{"compound": "HfVCoSi2", "space_group": "I-4m2", "system": "keeping the HfZrCoSi2 lattice", "method": "r2SCAN", "magnetic moment per atom [μB/atom]": 0.78}
{"compound": "Mg3CoAu2", "space_group": "P4/mmm", "method": "PBEsol", "compression modulus [GPa]": 98}
{"compound": "ordered AgAl0.25Ga0.75Se2", "space_group": "C2", "method": "HSE06", "mass density [g/cm3]": 5.397, "avg. NN distance rNN [Å]": 2.476, "a-axis lattice constant [Å]": 8.513, "cell parameter along the b axis [Å]": 11.03, "cell parameter along the c axis [Å]": 8.516, "conventional unit cell angle β [degrees]": 90.00}
{"compound": "ordered In2Se0.5S0.5", "space_group": "P-3m1", "method": "optPBE-vdW", "calculated band gap [eV]": 0.00}